First-principles data

We ran HISS on an O vacancy with added SH near the interface of amorphous SiO2 on amorphous InGaZnO4 (depth in a-InGaZnO4 = 0.8 Å, relative to interface 1) (remark: one site in one model; a metastable level in HSE06; the passivant doesn't stay bonded at the defect; includes a wider rearrangement of the stack; an unsure charge correction; the same calculation in HSE06 missed its lab check) and found that its ε(+4/+3) − E_VBM, a-InGaZnO4 is 1.85 eV. We ran DFT (r2SCAN) on defect complex of an oxygen vacancy and an added selenium atom near the a-Al2O3/a-InGaZnO4 heterointerface (depth in a-InGaZnO4 = 0.2 Å, relative to interface 1) (remark: one site in one model; one charge is only metastable; the glass itself may hold the carrier; the passivant doesn't stay bonded at the defect; includes a wider rearrangement of the stack; an unsure charge correction; its depth differs with its charge; the same calculation in HSE06 missed its lab check) and found that its ε(+4/+3) − E_VBM, a-InGaZnO4 is 2.26 eV. When Zn_Hf defect near the interface between amorphous HfO2 and the amorphous InGaZnO4 beneath it (interface 2, depth 0.5 Å into a-HfO2, 8 oxygen neighbors) is calculated with HISS (remark: one site in one model; a metastable level in HSE06; includes a wider rearrangement of the stack; involves a charge at which the stack's own anions bond to each other; not converged with the cell's size; the same calculation in HSE06 missed its lab check), the ε(+2/+1) − E_VBM, a-InGaZnO4 is 2.15 eV and the ε(+1/0) − E_VBM, a-InGaZnO4 is 1.61 eV.